Formula, Symmetry, Case, Functional, Electronic DOS in a window of about ±0.4 eV centered on the Fermi energy [states/eV per atom]
hexagonal ordered Ta0.375Nb0.625N, #187, "carbon incorporated on the nitrogen sublattice (C_N) (site 1 of 4), x_C = 12.5%", HSE, 0.172
orthorhombic barium indium phosphide BaInP, #62, -, r²SCAN, 0.177
tetragonal MgSc4Ag5 intermetallic, #123, "zirconium incorporated on the scandium sublattice (Zr_Sc) (site 2 of 2), substitution level 1/16", GGA-PBEsol, 0.892
rhombohedral hafnium zirconium molybdenum carbide HfZr3MoC5, #160, "boron incorporated on the carbon sublattice (B_C) (site 3 of 5), substitution level 1/15", r²SCAN, 0.244